DFT results

Compound; Theory; Remark; Migration barrier of the pair of substitutional Si and a vacancy on Mo sites (along [1-10]) [eV]; Migration barrier of the pair of substitutional Si and a vacancy on Mo sites (along [33-2]) [eV]; Migration barrier of the Si interstitial or interstitialcy (along [1-10]) [eV]; Migration barrier of the Si interstitial or interstitialcy (along [33-2]) [eV]
Si diffusion along the Σ11 (113)[1-10] symmetric tilt grain boundary in bcc Mo; PBEsol; the same calculation in r2SCAN missed its lab check; 1.61; 2.39; 1.02; 2.40